Simulation summary

Crystal & Symmetry & Case & Method & Remark & Result & lab value \\
\hline
GeSSe & P3m1 & - & r²SCAN+rVV10 & doubtful & directionally averaged hole effective mass (harmonic mean) 0.514 mₑ & - \\
HfSiC₂ & P3m1 & - & r2SCAN meta-GGA & - & directionally averaged hole effective mass (harmonic mean) 1.086 mₑ & - \\
Ge₂SnSiO₈ & Immm & (010) biaxial strain, ε = -0.8% & DFT (PBEsol) & - & directionally averaged hole effective mass (harmonic mean) 1.305 mₑ; E(ε) − E(0) 2.658 meV atom⁻¹; avg. in-plane stress (+ = tension) -5.054 GPa & - \\
elemental selenium & P3₁21 & uniaxial strain ε = +1% along [0001] & r²SCAN+D3(BJ) & doubtful: it relaxed to a cell whose proportions differ from the given one's by over 8% & directionally averaged hole effective mass (harmonic mean) 0.381 mₑ; E(ε) − E(0) 0.522 meV atom⁻¹; uniaxial stress (tension positive) 0.619 GPa & unstrained Se (trigonal, P3121): hole mass 1.4 m_e (density-of-states) \\
VTaO4 & P-4m2 & - & MS2 & - & directionally averaged hole effective mass (harmonic mean) 2.917 mₑ; largest single-site spin moment (m_max) 1.841 Bohr magnetons & - \\
LiZnAlF6 & P312 & - & r²SCAN+D3(BJ) & - & directionally averaged hole effective mass (harmonic mean) 2.025 mₑ & - \\
hafnium zirconate & P-4m2 & - & WC & doubtful & directionally averaged hole effective mass (harmonic mean) 1.598 mₑ & - \\
MgZn₃O₄ & P3m1 & - & r2SCAN meta-GGA & - & directionally averaged hole effective mass (harmonic mean) 0.900 mₑ & - \\
SnSi₅C₆ & R3 & (0001) biaxial strain, ε = +1.6% & DFT (PBE) & - & directionally averaged hole effective mass (harmonic mean) 0.601 mₑ & - \\
MgHgSe₂ & Pm & (001) biaxial strain, ε = +1% & DFT (PBEsol) & - & directionally averaged hole effective mass (harmonic mean) 0.453 mₑ; E(ε) − E(0) 1.244 meV atom⁻¹; avg. in-plane stress (+ = tension) 0.745 GPa & - \\
PbGeSeTe & R3m & - & DFT (PBE) & - & directionally averaged hole effective mass (harmonic mean) 0.110 mₑ & - \\
zinc metatitanate & R-3 & fixed CdTiO₃ cell & DFT (PBEsol) & doubtful & directionally averaged hole effective mass (harmonic mean) 1.948 mₑ & - \\
HfTi3O8 & Cm & -3.6% biaxial strain in the (001) plane & DFT (PBEsol) & doubtful & directionally averaged hole effective mass (harmonic mean) 3.485 mₑ; E(ε) − E(0) 36.16 meV atom⁻¹ & - \\
Sc₂InAlO₆ & R3 & (0001) biaxial strain, ε = +1% & mBJ & doubtful & directionally averaged hole effective mass (harmonic mean) 2.148 mₑ & - \\
K₃Ta₂NbO₉ & P4/mmm & under +6.75% shear between [100] and [001] & r2SCAN meta-GGA & doubtful & directionally averaged hole effective mass (harmonic mean) 1.461 mₑ & - \\
SnSi₄C₅ & R3m & +3% biaxial (0001) strain at constant perpendicular cell length & LAK & - & directionally averaged hole effective mass (harmonic mean) 0.636 mₑ; E(ε) − E(0) 30.98 meV atom⁻¹; avg. in-plane stress (+ = tension) 13.61 GPa & - \\